DFT results

## NbPt<sub>12</sub>Ga<sub>3</sub> (space group P4/mmm, tetragonal)
r2SCAN results
mass density: 18.12 g cm⁻³
energy relative to competing phases: 2 meV atom⁻¹
E<sub>coh</sub>: 5.74 eV per atom
density of states at the Fermi energy: 0.48 per eV per atom

## ZrSi (space group Immm)
r2SCAN results
mass density: 5.52 g cm⁻³
energy relative to competing phases: 47 meV atom⁻¹
E<sub>coh</sub>: 6.11 eV per atom
density of states at the Fermi energy: 0.28 per eV per atom
measured: ZrSi (B27 orthorhombic, Pnma): density 5.56 g/cm³

## Ni<sub>13</sub>Pd<sub>2</sub> (space group P-1, triclinic)
r2SCAN results
mass density: 9.52 g cm⁻³
energy relative to competing phases: 108 meV atom⁻¹
E<sub>coh</sub>: 4.48 eV per atom
density of states at the Fermi energy: 1.16 per eV per atom

## Pb<sub>2</sub>PtSn<sub>3</sub>O<sub>12</sub> (space group Cmmm, orthorhombic)
r²SCAN+rVV10 results
mass density: 8.61 g cm⁻³
energy relative to competing phases: 42 meV atom⁻¹
E<sub>coh</sub>: 4.57 eV per atom

## Sc6Hf4C8Te (space group P2/m)
r2SCAN results
mass density: 6.90 g cm⁻³
energy relative to competing phases: 18 meV atom⁻¹
E<sub>coh</sub>: 6.83 eV per atom
density of states at the Fermi energy: 0.20 per eV per atom

## UW<sub>9</sub>O<sub>30</sub> (space group Pmma, orthorhombic)
HSE06 results
mass density: 6.93 g cm⁻³
energy relative to competing phases: 44 meV atom⁻¹

## BaHfSb<sub>2</sub> (space group R-3m, rhombohedral)
r2SCAN results
mass density: 7.20 g cm⁻³
energy relative to competing phases: 7 meV atom⁻¹
E<sub>coh</sub>: 4.31 eV per atom
density of states at the Fermi energy: 0.17 per eV per atom

## CsCa3SiAs (space group P4/nmm)
r2SCAN results
mass density: 2.98 g cm⁻³
energy relative to competing phases: 79 meV atom⁻¹
E<sub>coh</sub>: 3.15 eV per atom